Calculated properties

Within r²SCAN, CaYIn [P3m1, no. 156] is found to have a ρλ figure of merit along the worst transport axis of 79.4 ×10⁻¹⁶ Ω m².

Sr2Pt4CuAs3 [P-4m2, no. 115] was studied in r²SCAN, where its volume-specific absorption cross-section σ_abs/V of a small sphere in H₂O (400–700 nm) equals 20 μm²/μm³ and its volume-specific absorption cross-section σ_abs/V of a small sphere in H₂O (700–1350 nm) equals 8.6 μm²/μm³.

Ta5VW6 [Immm, no. 71] was studied in r²SCAN, where its G equals 70.7 GPa, its modulus of elasticity equals 194 GPa, its Poisson's ratio equals 0.37, its theoretical density equals 17.3 g/cm^3, its bulk modulus under hydrostatic loading equals 255 GPa and its universal anisotropy index A^U equals 0.16.

Within r²SCAN, Ba2ErCu4O8 [Cmmm, no. 65] is found to have a principal EFG component Vzz at the Ba site of 10.8 ×10²¹ V/m², an EFG asymmetry (Ba) of 0.59, a magnitude of the Ba quadrupole coupling constant of 61.6 MHz and a highest-frequency Ba NQR line of 32.5 MHz.

C28H22Ag2Cl2O8 [P-1, no. 2] was studied in r²SCAN+rVV10, where its E above hull equals 490 meV/atom, its E_coh per atom equals 4.83 eV per atom and its theoretical density equals 2.09 g/cm^3.

Y2Pt4ZnGe3 [P-4m2, no. 115] was studied in r²SCAN, where its volume per atom equals 18.3 Å^3/atom.

Ca3ScAl8 [P3m1] was studied in r²SCAN, where its volume-specific absorption cross-section σ_abs/V of a small sphere in H₂O (400–700 nm) equals 14 μm²/μm³ and its volume-specific absorption cross-section σ_abs/V of a small sphere in H₂O (700–1350 nm) equals 5.5 μm²/μm³.

Sc3P2Te [P6_3/mmc, no. 194] was studied in r²SCAN, where its electronic DOS at the Fermi energy equals 0.27 per eV per atom.